Computed values

| Formula | Space group | System | Functional | Remark | Result |
|---|---|---|---|---|---|
| hafnium zirconium titanium nitride Hf2ZrTiN2 | #38 | (010)-oriented surface, 15.0-Å-thick slab | PBEsol | - | density of states within about 0.2 eV of the Fermi level 0.708 states/eV per atom |
| BaPtAuBiSb(010) | #11 | 7.2-Å-thick slab | r2SCAN | doubtful | density of states within about 0.2 eV of the Fermi level 0.569 states/eV per atom |
| NbRh2Cu intermetallic | #123 | neutral niobium-on-copper antisite, 32-atom supercell | PBEsol | - | density of states within about 0.4 eV of the Fermi level 0.462 states/eV per atom |
| Au4Zn intermetallic | #166 | (10-11)-oriented surface, 10.0-Å-thick slab | HSE06 | doubtful: it includes the strain energy of another functional's geometry | surface energy 0.92 J/m² |